We ran PBE+D3(BJ) on α-LiAlO₂ (R3̄m) and found that its computed band gap is 6.18 eV.
When GeHf₂N₄ (P2₁/m) is calculated with GGA-PBE, the density is 7.715 g/cm³, the mean distance to the nearest neighbour is 1.956 Å, the lattice constant a is 8.008 Å, the lattice constant b is 3.386 Å, the lattice constant c is 8.670 Å and the β of the conventional cell is 117.2 °.
We ran PBE0@PBE on fersmite (CaNb₂O₆) and found that its computed smallest direct gap is 6.459 eV.
We ran r2SCAN+rVV10 on Ge₃S₂Te (I4/mmm) and found that its volume is 21.9 Å³/atom.